Calculations on rhombohedral BiCuF4 in R-3m with DFT-r2SCAN yield an electron effective mass m* of 0.90 m₀.

With DFT-PBEsol, we obtain for tetragonal PbCsBr2Cl in P4/mmm an electron effective mass m* of 0.20 m₀.

Calculations on trigonal ordered AlP0.5As0.5 in P3m1 with WC (remark: doubtful) yield an electron effective mass m* of 0.32 m₀.

Calculations on rhombohedral In2Sc2YN5 in R-3m ((0001) plane strained biaxially by +1.6%) with DFT-PBE yield an electron effective mass m* of 0.37 m₀.

Calculations on hexagonal SrKCO3F in P-6m2 (+1.5% strain along [0001], no Poisson relaxation) with DFT-PBE yield an electron effective mass m* of 0.62 m₀.

Calculations on Ta2O5 in I4/mmm with DFT-PBEsol yield an electron effective mass m* of 0.39 m₀.

Calculations on monoclinic PtZrS4 in P2/m (-1% strain applied along the [010] axis) with PBE+D3(BJ) yield an electron effective mass m* of 0.42 m₀.

With DFT-PBEsol, we obtain for monoclinic ordered MgGe0.5Si0.5N2 in Pc an electron effective mass m* of 0.30 m₀.